Calculated properties

amorphous HfO2 surface at a coverage of 6.7 OH per nm², surface O atom (bonded to 4 Hf; 3.5 Å below the surface's top heavy atom) / HSE06 ΔSCF on r²SCAN+rVV10 geometries (remark: its lab check passed, but had no case like this; one small patch, and a learned potential made the glass) / O 1s core ionization energy (vacuum-level reference, calibrated using one measured peak): 533.94 eV / O 1s core-level shift with respect to the substrate line: -0.41 eV
dried amorphous SiO2 surface with strained, exposed Si and a free OH density of 1.4 nm⁻², O atom (in C5H9O2; bonded to C, and to Si of the surface) of reacted tBuCOOH (split into C5H9O2 (on Si) and H (on O)), θ = 0.69 nm⁻² / PBEsol ΔSCF on r²SCAN+rVV10 geometries (remark: its lab check passed, but had no case like this; one small patch, and a learned potential made the glass; the surface is metastable, as it has a lower form; other products may be lower) / BE(O 1s) relative to E_vac of the surface prior to adsorption (single-line experimental calibration): 539.03 eV / O 1s core-level shift with respect to the substrate line: 0.86 eV
amorphous Al2O3 surface at a coverage of 7.2 OH per nm², surface O atom (bonded to 2 H and Al; 0.1 Å below the adsorbate-free surface's top heavy atom) beside reacted HCl (split into Cl (on Al) and H (on O)), θ = 0.90 nm⁻² / PBEsol ΔSCF on r²SCAN+rVV10 geometries (remark: its lab check passed, but had no case like this; one small patch, and a learned potential made the glass; the surface is metastable, as it has a lower form; other products may be lower) / BE(O 1s) relative to E_vac of the surface prior to adsorption (single-line experimental calibration): 540.54 eV / O 1s core-level shift with respect to the substrate line: 4.50 eV